Simulation summary

wurtzite Al0.75Sc0.25N with Ti on 18.8% of the cation sites and compensating vacancies on 6.25% of the cation sites, stress-free, one quasi-random Al24Sc12Ti9N48 cell by r2SCAN+rVV10 => static permittivity perpendicular to c (at fixed strain) 11.24, static permittivity along c (at fixed strain) 21.51
wurtzite-structure AlN with 41.7% of its cation sites occupied by Sc, unstressed, disorder represented by a single Al₂₈Sc₂₀N₄₈ quasirandom cell by DFT (r2SCAN) => static permittivity perpendicular to c (at fixed strain) 9.81, static permittivity along c (at fixed strain) 13.86
wurtzite-structure AlN with 16.7% of its cation sites occupied by Sb, unstressed, disorder represented by a single Al₄₀Sb₈N₄₈ quasirandom cell by DFT (r2SCAN) => static permittivity perpendicular to c (at fixed strain) 15.19, static permittivity along c (at fixed strain) 18.47
wurtzite Al₀.₇₅Sc₀.₂₅N with oxygen substituted on 6.25% of anion sites and a compensating cation-vacancy concentration of 2.08% of cation sites, unstressed, disorder represented by a single Al₃₅Sc₁₂N₄₅O₃ quasirandom cell by hybrid DFT (HSE06) => static permittivity perpendicular to c (at fixed strain) 8.71, static permittivity along c (at fixed strain) 11.39
wurtzite Al0.67Sc0.33N with Hf on 6.25% of the cation sites and compensating vacancies on 2.08% of the cation sites, stress-free, one quasi-random Al28Sc16Hf3N48 cell by r2SCAN+rVV10 => static permittivity perpendicular to c (at fixed strain) 9.77, static permittivity along c (at fixed strain) 14.26
magnesium- and hafnium-codoped wurtzite AlN, with 16.7% and 16.7% of cation sites occupied, respectively, (0001) film, -3% biaxial strain, one Al₃₂Mg₈Hf₈N₄₈ SQS by DFT (LDA) (remark: not checked against measurements) => static permittivity perpendicular to c (at fixed strain) 9.16, static permittivity along c (at fixed strain) 11.18
wurtzite-structure Ga₀.₇₅Sc₀.₂₅N with 4.17% of its cation sites occupied by In, unstressed, disorder represented by a single Ga₃₄Sc₁₂In₂N₄₈ quasirandom cell by r2SCAN+rVV10 (remark: not checked against measurements) => static permittivity perpendicular to c (at fixed strain) 10.49, static permittivity along c (at fixed strain) 12.59
wurtzite GaN with Sr on 12.5% of the cation sites and Ti on 12.5% of the cation sites, stress-free, one quasi-random Ga36Sr6Ti6N48 cell by r2SCAN+rVV10 (remark: not checked against measurements) => static permittivity perpendicular to c (at fixed strain) 11.91, static permittivity along c (at fixed strain) 13.47
w-AlN with 6.25% Si and 2.08% compensating vacancies on the cation sublattice, (0001) film, -3% biaxial strain, one Al₄₄Si₃N₄₈ SQS by DFT (r2SCAN) (remark: not checked against measurements) => static permittivity perpendicular to c (at fixed strain) 7.54, static permittivity along c (at fixed strain) 8.85
w-ZnO with 4.17% Ga and 2.08% compensating vacancies on the cation sublattice, unstressed, disorder represented by a single Zn₄₅Ga₂O₄₈ quasirandom cell by hybrid DFT (HSE06) (remark: not checked against measurements) => static permittivity perpendicular to c (at fixed strain) 8.14, static permittivity along c (at fixed strain) 10.02
zinc- and zirconium-codoped wurtzite AlN, with 4.17% and 4.17% of cation sites occupied, respectively, unstressed, disorder represented by a single Al₄₄Zn₂Zr₂N₄₈ quasirandom cell by DFT (r2SCAN) => static permittivity perpendicular to c (at fixed strain) 8.28, static permittivity along c (at fixed strain) 10.08
wurtzite-structure Al₀.₇₅Sc₀.₂₅N with 25% of its cation sites occupied by Ga, unstressed, disorder represented by a single Al₂₄Sc₁₂Ga₁₂N₄₈ quasirandom cell by DFT (PBEsol) => static permittivity perpendicular to c (at fixed strain) 10.07, static permittivity along c (at fixed strain) 12.74
zinc- and titanium-codoped wurtzite AlN, with 16.7% and 16.7% of cation sites occupied, respectively, (0001) film, -1% biaxial strain, one Al₃₂Zn₈Ti₈N₄₈ SQS by DFT (PBEsol) (remark: not checked against measurements) => static permittivity perpendicular to c (at fixed strain) 10.43, static permittivity along c (at fixed strain) 12.76
wurtzite AlN with Y on 8.33% of the cation sites, with the dopants confined to every second basal plane, stress-free, Al44Y4N48 cell by DFT (r2SCAN) => static permittivity perpendicular to c (at fixed strain) 8.55, static permittivity along c (at fixed strain) 9.95
wurtzite-structure ZnO with 66.7% of its cation sites occupied by Mg, (0001) film, -2% biaxial strain, one Mg₃₂Zn₁₆O₄₈ SQS by DFT (LDA) (remark: not checked against measurements) => static permittivity perpendicular to c (at fixed strain) 6.24, static permittivity along c (at fixed strain) 7.01
wurtzite-structure AlN with 41.7% of its cation sites occupied by Sc, (0001) film, +2% biaxial strain, one Al₂₈Sc₂₀N₄₈ SQS by DFT (LDA) (remark: not checked against measurements) => static permittivity perpendicular to c (at fixed strain) 10.48, static permittivity along c (at fixed strain) 21.69